Q: What does r2SCAN+U give for triclinic Rb2CuCr4O14·2H2O (space group P-1)?
A: The electric field gradient V_zz at Rb is -2.16 ×10²¹ V/m², the EFG asymmetry parameter η at the Rb site is 0.93, the Rb quadrupolar coupling magnitude is 6.97 MHz, the highest-frequency Rb NQR line is 3.96 MHz, the electric field gradient V_zz at Cu is -19.2 ×10²¹ V/m² and the EFG asymmetry parameter η at the Cu site is 0.36.

Q: What does DFT (r2SCAN) give for hexagonal Au5Ba (space group P6/mmm)?
A: The electric field gradient V_zz at Ba is 11.8 ×10²¹ V/m², the EFG asymmetry parameter η at the Ba site is 0.00, the Ba quadrupolar coupling magnitude is 67.3 MHz and the highest-frequency Ba NQR line is 33.7 MHz.

Task: estimate the DFT (r2SCAN) result for orthorhombic CsF6HgZn (space group Imma).
Answer: electric field gradient V_zz at Cs -1.80 ×10²¹ V/m², EFG asymmetry parameter η at the Cs site 0.30, Cs quadrupolar coupling magnitude 0.150 MHz, highest-frequency Cs NQR line 0.032 MHz, electric field gradient V_zz at Zn -1.11 ×10²¹ V/m² and EFG asymmetry parameter η at the Zn site 0.86

Q: What does r2SCAN+rVV10 give for rhombohedral In3PaSe8Y3 (space group R-3m)?
A: The electric field gradient V_zz at Y is 1.10 ×10²¹ V/m², the EFG asymmetry parameter η at the Y site is 0.03, the electric field gradient V_zz at In is -2.12 ×10²¹ V/m², the EFG asymmetry parameter η at the In site is 0.09, the In quadrupolar coupling magnitude is 39.6 MHz and the highest-frequency In NQR line is 6.60 MHz.

Task: estimate the r2SCAN+rVV10 result for monoclinic BrClOSr2 (space group C2/m).
Answer: electric field gradient V_zz at O -1.38 ×10²¹ V/m², EFG asymmetry parameter η at the O site 0.48, O quadrupolar coupling magnitude 0.855 MHz, highest-frequency O NQR line 0.246 MHz, electric field gradient V_zz at Br -4.79 ×10²¹ V/m² and EFG asymmetry parameter η at the Br site 0.91

Task: estimate the DFT (r2SCAN) result for orthorhombic AgInNi (space group Cmcm).
Answer: electric field gradient V_zz at Ni -0.83 ×10²¹ V/m², EFG asymmetry parameter η at the Ni site 0.14, Ni quadrupolar coupling magnitude 3.24 MHz, highest-frequency Ni NQR line 1.63 MHz, electric field gradient V_zz at Ag -1.39 ×10²¹ V/m² and EFG asymmetry parameter η at the Ag site 0.43

Q: What does DFT (r2SCAN) give for orthorhombic Ba2O10PbSSi2 (space group Pnma)?
A: The electric field gradient V_zz at Pb is -11.2 ×10²¹ V/m², the EFG asymmetry parameter η at the Pb site is 0.04, the electric field gradient V_zz at S is -0.59 ×10²¹ V/m², the EFG asymmetry parameter η at the S site is 0.64, the S quadrupolar coupling magnitude is 0.990 MHz and the highest-frequency S NQR line is 0.527 MHz.

Q: What does DFT (r2SCAN) give for AgBSe2 (space group I-42d)?
A: The electric field gradient V_zz at Se is -26.6 ×10²¹ V/m² and the EFG asymmetry parameter η at the Se site is 0.84.

Task: estimate the r2SCAN+rVV10 result for monoclinic fluorobenzoic acid (space group P2_1/c).
Answer: electric field gradient V_zz at F 26.9 ×10²¹ V/m² and EFG asymmetry parameter η at the F site 0.21

Q: What does DFT (r2SCAN) give for monoclinic Gd3LaS6 (space group P2_1/m)?
A: The electric field gradient V_zz at La is -3.64 ×10²¹ V/m², the EFG asymmetry parameter η at the La site is 0.54, the La quadrupolar coupling magnitude is 18.2 MHz and the highest-frequency La NQR line is 3.77 MHz.

Q: What does DFT (r2SCAN) give for Pb10ZnCr6Si2O32F2 (space group P-1)?
A: The electric field gradient V_zz at F is -6.08 ×10²¹ V/m² and the EFG asymmetry parameter η at the F site is 0.23.

Task: estimate the DFT (r2SCAN) result for Cu2MnSe4 (space group Imma).
Answer: electric field gradient V_zz at Mn 0.94 ×10²¹ V/m², EFG asymmetry parameter η at the Mn site 0.09, Mn quadrupolar coupling magnitude 7.50 MHz and highest-frequency Mn NQR line 2.25 MHz

Task: estimate the r2SCAN+rVV10 result for hexagonal AuK3P2Rb2 (space group P6_3/mmc).
Answer: electric field gradient V_zz at Rb -1.26 ×10²¹ V/m², EFG asymmetry parameter η at the Rb site 0.00, Rb quadrupolar coupling magnitude 4.07 MHz, highest-frequency Rb NQR line 2.04 MHz, electric field gradient V_zz at P 2.47 ×10²¹ V/m² and EFG asymmetry parameter η at the P site 0.00

Q: What does r2SCAN+rVV10 give for monoclinic C10H12AgAsF6N4 (space group C2/c)?
A: The electric field gradient V_zz at Ag is -24.4 ×10²¹ V/m², the EFG asymmetry parameter η at the Ag site is 0.05, the electric field gradient V_zz at As is -2.74 ×10²¹ V/m², the EFG asymmetry parameter η at the As site is 0.29, the As quadrupolar coupling magnitude is 20.6 MHz and the highest-frequency As NQR line is 10.4 MHz.

Q: What does r2SCAN+rVV10 give for monoclinic KTe6Tl3U2 (space group C2/m)?
A: The electric field gradient V_zz at K is 1.29 ×10²¹ V/m², the EFG asymmetry parameter η at the K site is 0.72, the K quadrupolar coupling magnitude is 1.88 MHz and the highest-frequency K NQR line is 1.01 MHz.

Q: What does DFT (r2SCAN) give for Li3AgS2 (space group Ibam)?
A: The electric field gradient V_zz at Ag is -22.2 ×10²¹ V/m², the EFG asymmetry parameter η at the Ag site is 0.25, the electric field gradient V_zz at S is 6.00 ×10²¹ V/m², the EFG asymmetry parameter η at the S site is 0.15, the S quadrupolar coupling magnitude is 10.1 MHz and the highest-frequency S NQR line is 5.06 MHz.

Q: What does DFT (r2SCAN) give for orthorhombic Ag2CaGe (space group Cmc2_1)?
A: The electric field gradient V_zz at Ca is 1.19 ×10²¹ V/m², the EFG asymmetry parameter η at the Ca site is 0.16, the Ca quadrupolar coupling magnitude is 1.18 MHz, the highest-frequency Ca NQR line is 0.252 MHz, the electric field gradient V_zz at Ge is -4.60 ×10²¹ V/m² and the EFG asymmetry parameter η at the Ge site is 0.91.

Task: estimate the DFT (r2SCAN) result for tetragonal Cu4Pd (space group P4_2/m).
Answer: electric field gradient V_zz at Pd 1.57 ×10²¹ V/m², EFG asymmetry parameter η at the Pd site 0.94, Pd quadrupolar coupling magnitude 25.0 MHz and highest-frequency Pd NQR line 6.69 MHz

Task: estimate the r2SCAN+U result for monoclinic ClCuDyO6Te2 (space group P2_1/c).
Answer: electric field gradient V_zz at Cu -14.4 ×10²¹ V/m², EFG asymmetry parameter η at the Cu site 0.16, Cu quadrupolar coupling magnitude 76.6 MHz, highest-frequency Cu NQR line 38.5 MHz, electric field gradient V_zz at Cl 2.76 ×10²¹ V/m² and EFG asymmetry parameter η at the Cl site 0.95

Task: estimate the r2SCAN+U result for monoclinic InO6TaV (space group C2/c).
Answer: electric field gradient V_zz at In 4.85 ×10²¹ V/m², EFG asymmetry parameter η at the In site 0.21, In quadrupolar coupling magnitude 90.5 MHz, highest-frequency In NQR line 15.0 MHz, electric field gradient V_zz at Ta 15.7 ×10²¹ V/m² and EFG asymmetry parameter η at the Ta site 0.80

Q: What does DFT (r2SCAN) give for orthorhombic Cu4GaMn (space group Cmmm)?
A: The electric field gradient V_zz at Mn is -1.48 ×10²¹ V/m², the EFG asymmetry parameter η at the Mn site is 0.31, the Mn quadrupolar coupling magnitude is 11.8 MHz, the highest-frequency Mn NQR line is 3.48 MHz, the electric field gradient V_zz at Ga is 1.25 ×10²¹ V/m² and the EFG asymmetry parameter η at the Ga site is 0.81.

Task: estimate the r2SCAN+rVV10 result for trigonal ordered Hg0.5Cd0.5Te (space group P3m1).
Answer: electric field gradient V_zz at Cd 0.55 ×10²¹ V/m² and EFG asymmetry parameter η at the Cd site 0.00

Task: estimate the r2SCAN+rVV10 result for cubic AlCl6Fr2Tl (space group Fm-3m).
Answer: electric field gradient V_zz at Fr 0.00 ×10²¹ V/m², electric field gradient V_zz at Tl 0.00 ×10²¹ V/m², electric field gradient V_zz at Al 0.00 ×10²¹ V/m², electric field gradient V_zz at Cl 11.2 ×10²¹ V/m², EFG asymmetry parameter η at the Cl site 0.00 and Cl quadrupolar coupling magnitude 22.2 MHz

Q: What does DFT (r2SCAN) give for orthorhombic CoGe3 (space group Cmce)?
A: The electric field gradient V_zz at Co is 0.67 ×10²¹ V/m², the EFG asymmetry parameter η at the Co site is 0.52, the Co quadrupolar coupling magnitude is 6.84 MHz and the highest-frequency Co NQR line is 1.42 MHz.